Simulation summary

At the r2SCAN + SOC level, holes in Ba2ZnHfS5 (Cmc21) (remark: The undoped crystal's own electrons and holes change the coefficient by 10 μV/K or more up to 10¹⁸ per cm³ at 900 K, and the second set's often at heavier doping and lower temperature too. Those values hang on the gap, and on giving electrons and holes the same relaxation time. r2SCAN usually makes a gap too narrow. HSE06 gives these bands a gap of 1.90 eV) shows a peak τ-scaled power factor σS²/τ at 600 K of 15 ×10¹⁰ W/(m K² s).

At the r²SCAN level, ScZrAu2 (P4/mmm, tetragonal) shows a principal component of the electric field gradient at the gold site of 5.76 ×10²¹ V/m², a quadrupole asymmetry parameter for gold of 0.68, an abs(C_Q) for Au of 76.1 MHz and a highest Au NQR frequency of 40.9 MHz.